Simulation summary

compound & space group & theory & result \\
\hline
LaMg5Ir2 & Immm & DFT-r2SCAN & reflectivity at 450 nm 51 %; reflectivity at 550 nm 57 %; reflectivity at 633 nm 61 %; reflectivity at 650 nm 63 % \\
YbCd2Sb2 & P-3m1 & r²SCAN+rVV10 & Re(ε) at 633 nm 18; imaginary relative permittivity (2nk) at 633 nm 5.6 \\
SrY2Si2S8 & Cc & r²SCAN shifted to the HSE06 gap & direct-transition absorption onset at α = 1 × 10⁴ cm⁻¹ 3.87 eV; theoretical E_onset − Eg 0.03 eV; direct-transition absorption onset at α = 10 × 10⁴ cm⁻¹ 4.27 eV; direct contribution to the absorption coefficient at 589 nm 0.00 per μm; maximum theoretical PV efficiency for a 0.5-micrometer-thick absorber (direct absorption only) 0.1 % \\
Ag2HfF8 & P-3m1 & DFT-HSE06 & theoretical E_gap 2.75 eV \\
LiZr2(PO4)3 & R-3c & r²SCAN + SOC & magnitude of the valence-band spin splitting 0.00 meV; linear-in-k valence-band spin-splitting parameter 0.00 eV Å; magnitude of the conduction-band spin splitting 0.00 meV; conduction-band spin-splitting coefficient α 0.00 eV Å \\
Ba4AsPCl2 & P2/m & DFT-HSE06 & theoretical minimum direct energy gap 1.71 eV; theoretical band gap with SOC 1.69 eV \\
C4H4Cl6Ga2N2 & P2_1/c & r²SCAN+rVV10 & ΔE_hull 150 meV/atom; cohesive energy Ec 4.20 eV atom⁻¹; crystallographic density Dx 2.23 g/cm³ \\
ZrCoAl5 & P4/mmm & DFT-r2SCAN & mean net atomic charge of Zr from Bader analysis 0.95 e; mean net atomic charge of Co from Bader analysis -4.11 e; mean net atomic charge of Al from Bader analysis 0.63 e \\
Pd7CuP2 & I4/mmm & DFT-r2SCAN & density of states at the Fermi level 0.45 per eV per atom \\
CsPu2Cl8 & P4/mmm & r²SCAN+rVV10 & net magnetic moment μ 0.82 Bohr magnetons per atom \\
CsHoS2 & R-3m & r²SCAN+rVV10 & elastic stiffness C11 91.2 GPa; elastic stiffness C12 24.7 GPa; elastic stiffness C13 27.6 GPa; elastic stiffness C33 98.9 GPa; elastic stiffness C44 29.0 GPa; elastic stiffness C14 11.1 GPa \\
SrSi7N10 & Pc & DFT-r2SCAN & elastic stiffness C44 86.7 GPa; elastic stiffness C55 110 GPa; elastic stiffness C66 112 GPa; elastic stiffness C15 -16.5 GPa; elastic stiffness C25 -16.3 GPa; elastic stiffness C35 -15.4 GPa \\